Simulation summary

Task: estimate the r2SCAN meta-GGA result for TaV2Rh in P4_2/mmc, tetragonal.
Answer: heat of formation -0.29 eV/atom

Q: What does r2SCAN meta-GGA give for Mg3HfPd12 in P4/mmm?
A: The heat of formation is -0.57 eV/atom.

Q: What does r2SCAN+rVV10 give for HfTiS4 in C2/m, monoclinic?
A: The heat of formation is -1.64 eV/atom.

Q: What does r2SCAN+rVV10 give for Li2SeCl6 in R-3?
A: The heat of formation is -1.22 eV/atom.

Task: estimate the r2SCAN meta-GGA result for RhTi3Te6 in R-3.
Answer: heat of formation -0.75 eV/atom

Task: estimate the r2SCAN meta-GGA result for Cu2Au3Ga2 in C2/m, monoclinic.
Answer: heat of formation -0.08 eV/atom

Q: What does r2SCAN meta-GGA give for SrLaScO4 in Cmc21?
A: The heat of formation is -3.56 eV/atom.

Task: estimate the r2SCAN meta-GGA result for Cd2(SO4)(OH)2 in C2/c, monoclinic.
Answer: heat of formation -1.40 eV/atom